DFT results

[GLLB-SC] Li₃As (No. 194): calculated VBM–CBM gap = 1.75 eV
[PBEsol] HfSiO₄ (No. 69): calculated VBM–CBM gap = 4.35 eV; vs experiment: HfSiO4 (amorphous): band gap = 6.0 eV
[HSE06+D3(BJ)] HgSiNP (No. 156), [11-20] axis strained uniaxially by -1.5%: calculated VBM–CBM gap = 0.84 eV
[PBEsol] Pb₄Te₃Se (No. 221), [110] axis strained uniaxially by +2%: calculated VBM–CBM gap = 0.00 eV
[PBE] Ru₂PtNi (No. 123), [100] axis strained uniaxially by +1.2%: calculated VBM–CBM gap = 0.00 eV
[PBE0@PBE] WMoO6 (P21), +1% biaxial strain in the (001) plane: calculated VBM–CBM gap = 3.47 eV
[HSE06@PBE] AlNbO4 (Imm2): calculated VBM–CBM gap = 5.71 eV
[PBE0@PBE] W₂Se₃Te, two-dimensional structure: calculated VBM–CBM gap = 2.53 eV